First-principles data

We ran HSE06 on Li2ZrN2 (P-3m1) and found that its computed band gap is 2.8 eV.
When Sr₂Sn (Pnma) (temperature: 600) is calculated with Boltzmann equation in r2SCAN, the mean lattice thermal conductivity at 600 K by the Boltzmann equation in r2SCAN is 0.59 W/(m K), the lattice thermal conductivity in its worst direction at 600 K by the Boltzmann equation in r2SCAN is 0.58 W/(m K), the ratio of the best direction's lattice thermal conductivity to the worst's at 600 K by the Boltzmann equation in r2SCAN is 1.04, the mean width of the phonons, as a share of their frequency, at 600 K by the Boltzmann equation in r2SCAN is 4.60 % and the share of the lattice thermal conductivity that is tunnelling between modes at 600 K by the Boltzmann equation in r2SCAN is 27.00 %.
When Cs₅TlSc₂(BO₃)₄ (P1) is calculated with r2SCAN, the shear modulus is 9 GPa and the Young's modulus is 25 GPa.
We ran r2SCAN+rVV10 on Ba₆CoIn₂Ta₃O₁₈ (R3̄m) and found that its shear modulus is 57 GPa and its Young's modulus is 151 GPa.
We ran HSE06 on HfTi₂O₆ (Pbcn) and found that its volume is 10 Å³ per atom.
We ran r2SCAN on Ti₃B₂C₂ (R3̄m) and found that its resistivity at 300 K of a square wire 8 nm wide in r2SCAN is 37.9 μΩ cm.
When ZnBe₃Se₄ (Pmm2) is calculated with HSE06, the computed band gap is 3.4 eV.
When CdGa₁₈P₁₈S (R3) is calculated with r2SCANh, the volume is 20 Å³ per atom.
When Al₂PS (P4/mmm) is calculated with r2SCAN, the formation energy is -0.6 eV per atom.
We ran HSE06 on Cs2Hg2ZnSnSb4 (C222) and found that its formation energy is -0.3 eV per atom.
We ran r2SCAN+U on TaV₃O₇ (P1) and found that its formation energy is -2.7 eV per atom.
When FeBeB (Cmcm) is calculated with r2SCAN, the density is 5.23 g/cm³, the energy above competing phases is 46 meV/atom and the states at Fermi level is 0.26 per eV per atom.
When K2BaBi2 (R-3m) is calculated with HSE06+D3, the density is 5.72 g/cm³ and the energy above competing phases is 57 meV/atom.
We ran r2SCAN on a La₂MgO₄(311) slab (Pbcm) and found that its surface energy is 1.1 J/m².
We ran r2SCAN on a Sc₂NbB₅(111) slab (Pmma) and found that its work function is 3.8 eV.
We ran r2SCAN, with independent particles on Ca₃Au₇Sn₂Ge₂ (Imm2) and found that its film's extinction coefficient k at 248 nm is 1.90 and its film's refractive index n at 248 nm is 1.43.